DFT results

HfI4 on p(2×2)-O/Ru(0001), 0.25 ML O in hcp hollows (intact molecule, surface coverage 0.99 nm^-2) was studied in rev-vdW-DF2 (remark: not checked against measurements; partly dissociated, with a bond stretched by over 18%; a bond of the surface opens), where its ΔE_ads (negative means binding) equals -4.20 eV.